crystal  space group  case  theory  remark  result
double perovskite Sr2CoMoO6  #87  -  HSE06 hybrid DFT  not the ground state  density of states within about 0.4 eV of the Fermi level 0.000 states/eV per atom; largest spin moment on one atom 2.688 μB
trigonal YPtSn  #157  -  MS-B86bl  -  density of states within about 0.4 eV of the Fermi level 0.356 states/eV per atom
cubic ZrFeCoGa  #216  Co_Zr×, 32-site supercell  BEEF-vdW  -  density of states within about 0.4 eV of the Fermi level 0.749 states/eV per atom; spin polarisation near the Fermi level -3.32 %; net spin moment of the cell 4.5 μB; largest spin moment on one atom 1.891 μB
tetragonal Ti2Ni9Sb  #123  Si_Sb, substitution level 1/4  DFT (PBEsol)  -  density of states within about 0.4 eV of the Fermi level 0.446 states/eV per atom
tetragonal ScIr2In  #123  Vac_Sc×, 32-site supercell  r²SCAN+SOC  -  density of states within about 0.4 eV of the Fermi level 0.422 states/eV per atom
rhombohedral BaSrMgPd  #160  -  HSE06 hybrid DFT  -  density of states within about 0.4 eV of the Fermi level 0.630 states/eV per atom
Hf8CN7  P2/m  neutral N interstitial, 32-atom cell  AM05  -  density of states within about 0.4 eV of the Fermi level 0.219 states/eV per atom
orthorhombic Y8C2Bi3Sb  #38  -  HSE06 hybrid DFT  -  density of states within about 0.4 eV of the Fermi level 0.610 states/eV per atom
rhombohedral ScFe3  #166  Al_Fe (site 2 of 3), 11.1% Al substitution  r2SCAN meta-GGA  -  density of states within about 0.4 eV of the Fermi level 0.615 states/eV per atom; spin polarisation near the Fermi level -32.33 %; net spin moment of the cell 16.04 μB; largest spin moment on one atom 2.736 μB
trigonal ZrRh3Zn2  #164  -  DFT-LDA  -  density of states within about 0.4 eV of the Fermi level 0.377 states/eV per atom
trigonal Zr3CoPtNiAl3  #143  Co_i×, 27-site supercell  r²SCAN-L  doubtful: the average over energy may be far from the value at the Fermi level itself, and can even change the other way  density of states within about 0.4 eV of the Fermi level 0.553 states/eV per atom
tetragonal YMn2Ge2  #139  Vac_Y×, 25-site supercell  DFT-LDA  -  density of states within about 0.4 eV of the Fermi level 0.900 states/eV per atom; spin polarisation near the Fermi level -17.87 %; net spin moment of the cell 30.49 μB; largest spin moment on one atom 3.350 μB
tetragonal Nb2PtRh5  #123  dopants far apart  AM05  doubtful: the average over energy may be far from the value at the Fermi level itself, and can even change the other way  density of states within about 0.4 eV of the Fermi level 0.608 states/eV per atom
tetragonal BaNb7O9  #123  -  DFT (PBEsol)  -  density of states within about 0.4 eV of the Fermi level 0.280 states/eV per atom
CaYPt2  P4/mmm  neutral Pt vacancy, 32-atom cell  BEEF-vdW  -  density of states within about 0.4 eV of the Fermi level 0.457 states/eV per atom
tetragonal Ba2Cu3BiO6  #123  Vac_Bi×, 48-site supercell  r2SCAN meta-GGA  -  density of states within about 0.4 eV of the Fermi level 0.585 states/eV per atom
Sr2ZnIn2  C2/m  -  HISS  -  density of states within about 0.4 eV of the Fermi level 0.535 states/eV per atom
hexagonal ScHfN2  #194  B_i×, 32-site supercell  HSE06 hybrid DFT  -  density of states within about 0.4 eV of the Fermi level 0.185 states/eV per atom
TiNb12Al3  Pmmm  -  r²SCAN+D3(BJ)  -  density of states within about 0.4 eV of the Fermi level 1.059 states/eV per atom
tetragonal CaPd4P2  #136  La_Ca, 25% La substitution  DFT (PBEsol)  -  density of states within about 0.4 eV of the Fermi level 0.531 states/eV per atom
Ti3Pd5  P4/mmm  Cd substituting for Ti (next to 9 Pd and 5 Ti), 8.33% Cd  EV93  -  density of states within about 0.4 eV of the Fermi level 0.692 states/eV per atom
gamma-Nb4N3  I4/mmm  Mg substituting for Nb (5-fold site), 25% Mg  r2SCAN meta-GGA  -  density of states within about 0.4 eV of the Fermi level 0.283 states/eV per atom
hexagonal RuCo5Cu2  #187  Ni_Cu, 25% Ni substitution  SOGGA  -  density of states within about 0.4 eV of the Fermi level 1.044 states/eV per atom; spin polarisation near the Fermi level -35.37 %; net spin moment of the cell 16.2 μB; largest spin moment on one atom 1.647 μB
ZrV2Te6  -  Bi_Te (next to 2 V and 1 Zr) in a sheet, substitution level 1/18  v2-sregTM  -  density of states within about 0.4 eV of the Fermi level 0.527 states/eV per atom; spin polarisation near the Fermi level 43.49 %; largest spin moment on one atom 1.734 μB